Calculated properties

a free-standing (101) film of 8 cation layers cut from polar orthorhombic (Pca21) HfO2, polar axis c, with 1 × (NH2⁻ added on the positive face and H⁺ added on the negative face) per 36 Å² cell; r²SCAN+rVV10 (remark: not checked against measurements); cation layer 1–2 spacing change vs. bulk (layer 1 at the positive polar face): -9.3 %; cation layer 2–3 spacing change vs. bulk (layer 1 at the positive polar face): 2.2 %; cation layer 3–4 spacing change vs. bulk (layer 1 at the positive polar face): 0.2 %; cation layer 4–5 spacing change vs. bulk (layer 1 at the positive polar face): 0.3 %; cation layer 5–6 spacing change vs. bulk (layer 1 at the positive polar face): -1.7 %; cation layer 6–7 spacing change vs. bulk (layer 1 at the positive polar face): 5.5 %
Co-Al compound CoAl [Pm$\bar{3}$m], S$_{i}$ defect, at 1 bar S$_2$, assuming no compound formation; r2SCAN (remark: not checked against measurements; run without spin, though r2SCAN would give the crystal moments; the small cell strains the interstitial, raising its energy); log10 of the equilibrium concentration of dissolved S in atoms per host atom at 100 °C: -78.2; log10 of the equilibrium concentration of dissolved S in atoms per host atom at 400 °C: -45.4; log10 of the equilibrium concentration of dissolved S in atoms per host atom at 800 °C: -30.1
bare (100)-oriented silicon surface with asymmetric dimers in a primitive (2×2) pattern, intact adsorbed acetylacetone (enol), at a coverage of 0.85/nm²; r²SCAN on r²SCAN+rVV10 geometries (remark: at best metastable, as a reacted form is lower); change in vacuum level on adsorption (after minus before): -0.45 eV
homogeneous gas reaction MoO$_2$Br$_2$ + SiF$_2$ → MoO$_2$(SiBrF$_2$)Br (bond insertion); transition-state theory with Eckart tunneling on ωB97M-V//ωB97X-D3(BJ) (remark: this method missed its lab check on rates; a lower saddle may exist; part of the path wasn't followed, so the barrier may be higher; may be far slower at low pressure); high-pressure-limit log₁₀(reaction efficiency per collision) at 100 °C: -5.9; high-pressure-limit log₁₀(reaction efficiency per collision) at 200 °C: -5.8; high-pressure-limit log₁₀(reaction efficiency per collision) at 300 °C: -5.6; high-pressure-limit log₁₀(reaction efficiency per collision) at 400 °C: -5.6
amorphous InGaZnO4, In atom (bonded to 6 O; 3.63 Å from the defect) at an O vacancy holding one H (charge +1; as H on metal; the missing O was bonded to 3 In and 1 Ga; nearest metals In at 1.9 Å, In at 2.1 Å, Ga at 2.4 Å, In at 2.4 Å and Ga at 3.3 Å); HSE06 on r²SCAN geometries (remark: such values missed their lab check, which had only other elements; a learned potential made the glass; includes a lasting rearrangement of the glass); C_Q (e²qQ/h) of ¹¹⁵In: 226 MHz
cobalt-doped Hf$_{0.5}$Zr$_{0.5}$O$_2$ in the polar Pca2_1 phase, Co on 6.25% of cation sites with compensating V_O on 3.12% of O sites, zero external stress, single Hf$_{15}$Zr$_{15}$Co$_2$O$_{62}$ SQS cell, concerted ferroelectric switching by O migration across the cation layers via Pbcm; PBEsol (remark: not checked against measurements); energy barrier for polarization reversal: 155.6 meV per formula unit; ΔE(reversed − initial), same dopant site occupancy: 19.7 meV per formula unit
a shorted capacitor of wurtzite AlN (0001) between Ta-ended TaC(111) electrodes, 8 cation planes thick, rock-salt TaC strained to fit the film, abrupt single-domain model, at the interface that the polarization points away from; r²SCAN+rVV10 (remark: not checked against measurements); interfacial separation (outermost film cations to first electrode plane): 2.68 Å; interface-plane rumpling on the electrode side: 0.00 Å; Bader charge summed over the near half of the electrode, per interface area: 4.34 e/nm²; average Bader charge of the film's outermost N atoms: -2.24 e; height of the film's outermost N atom relative to its last cation plane: 0.55 Å
Ir [Fm$\bar{3}$m], Ti_Ir at the (111) intrinsic stacking fault; RPBE on r²SCAN geometries (remark: not checked against measurements); segregation energy at the site closest to the fault plane (negative = bound): -0.296 eV
CH$_3$OH* → CH$_2$OH* + H* on the Al-terminated Al$_3$Ta(110) surface; r²SCAN+rVV10//rev-vdW-DF2 (remark: the same calculation in rev-vdW-DF2 missed its lab check); forward barrier E$_a$,fwd, referenced to the adsorbed reactant: 1.67 eV; transition-state energy relative to the gas-phase reactant: 0.85 eV
Hg2AsF6 [C2/m], r2SCAN structure, axes a < c < b; HSE06 + Boltzmann transport with a constant mean free path (remark: the same calculation in r2SCAN missed its lab check; without dispersion, so weakly bound layers or chains may lie too far apart; so anisotropic that a polycrystal's value can lie far from the mean; numerically unsure, as it hardly conducts in one direction); n$_H$(295 K) from the magnitude of the mean Hall coefficient: 0.291 ×10²² cm⁻³
wurtzite-type Al$_{0.75}$Sc$_{0.25}$N with lanthanum substituted on 8.33% of the cation sites, (0001) film, +2% epitaxial strain, one Al$_{32}$Sc$_{12}$La$_4$N$_{48}$ SQS supercell; LDA (remark: not checked against measurements); static dielectric tensor component ε$_{11}$ = ε$_{22}$ at constant strain (3 ∥ c): 11.53; clamped static relative permittivity along the c axis: 17.18
yttrium replacing zirconium paired with a vacancy of oxygen at the 180-degree domain wall on (100) in polar orthorhombic (Pca21) ZrO$_2$, same sign of tetragonal distortion in both domains, no polar-layer offset, defect of charge +1 at fractional coordinates (0, 0, 0) and (0.25, -0.25, 0.25) of the paraelectric parent, 3-coordinated oxygen site, wall area 51 Å² per defect; LDA on r²SCAN+rVV10 geometries (remark: not checked against measurements; the defect changes its form as the wall passes; uncorrected for its images' field, which can attract the wall); magnitude of the defect energy difference between the two domains: 0.135 eV
gas-phase reaction Si(OCH3)3(CH2CH2CH3) + SiH3NHSiH3 → Si(OCH3)2(N(SiH3)2)(CH2CH2CH3) + CH3OH, second reactant: a molecular model of an imide bridge; surface modeled: silicon nitride; ωB97M-V//ωB97X-D3(BJ) (remark: not checked against measurements); enthalpy change from reactants to products at 298 K: 21.7 kJ mol⁻¹; ΔG$_r$ at 1 bar and 100 °C: 32.3 kJ mol⁻¹; ΔG$_r$ at 1 bar and 200 °C: 34.8 kJ mol⁻¹; ΔG$_r$ at 1 bar and 300 °C: 37.2 kJ mol⁻¹; ΔG$_r$ at 1 bar and 400 °C: 39.6 kJ mol⁻¹
atomic F adsorbed on bare Ru(0001), coverage 0.99 per nm²; RPBE; closest bonding distance of adsorbate F to surface Ru: 2.29 Å
Co substituting for Ru at the Σ3 (111)[1-10] symmetric tilt grain boundary in CsCl-type RuAl, 1.62 solute atoms per nm²; RPBE (remark: not checked against measurements); segregation energy at the most favourable site relative to the corresponding bulk RuAl site, negative if bound: -0.09 eV
one molecule of H$_2$S on a suspended monolayer h-BN membrane lacking one nitrogen atom and the three atoms bonded to it (all 6 pore-rim atoms replaced by oxygen); HSE06-D3(BJ) on r²SCAN+rVV10 geometries (remark: r2SCAN+rVV10 missed its lab check on the few such cases measured; partly strain, at r2SCAN+rVV10's lattice constant); potential energy at the permeation saddle point relative to infinite gas–sheet separation: 2.29 eV; translocation barrier measured from the physisorption minimum: 2.61 eV